Computed values

Task: estimate the LAK on r2SCAN geometries result for an O atom (bonded to 1 In, 1 Ga and 1 Zn; 2.66 Å from the defect) at an O vacancy holding one H (charge -1; as H on metal; the missing O was bonded to 2 Ga and 2 Zn; nearest metals Ga at 1.8 Å, Zn at 2.5 Å, Ga at 2.9 Å, In at 3.3 Å and Zn at 3.5 Å) in amorphous InGaZnO4 of low density (5.24 g/cm³) (remark: such values missed their lab check; a learned potential made the glass; it may ionize in a larger cell; metals trap two of the electrons, and in HSE06 such forms are almost never as stable as charge +1; includes a lasting rearrangement of the glass).
Answer: electric quadrupole coupling constant C_Q of the O-17 nucleus 4.94 MHz